Sc<sub>2</sub>RuZn<sub>3</sub> (R-3m) | DFT (r2SCAN) | density: 6.63 g/cm³ | energy above competing phases: 6 meV/atom | cohesive energy: 3.59 eV/atom | states at Fermi level: 0.56 per eV per atom
Mg<sub>3</sub>Te<sub>2</sub>Se (Cmc2<sub>1</sub>) | r2SCAN+rVV10 | density: 3.67 g/cm³ | energy above competing phases: 12 meV/atom | cohesive energy: 3.35 eV/atom